According to PBEsol ΔSCF on r2SCAN geometries, Ge replacing Si complexed with Na in an interstitial position in α-quartz SiO₂ (P3₂21) (charge +1, atom: O with 1 Si at 1.64 Å, 1 Ge at 1.76 Å and 1 Na at 2.39 Å, 1.8 Å from the defect) (remark: such values missed their lab check) has an O 1s core-level shift relative to the perfect crystal of 0.99 eV.
At the HSE06-D3//r2SCAN+rVV10 level, N2 adsorbed on hydroxylated monoclinic ZrO2(-111), with 4.5 bridging OH per nm² (coverage 0.75 per nm², intact) (remark: not checked against measurements) shows an E_ads (negative for stable adsorption) of -0.32 eV.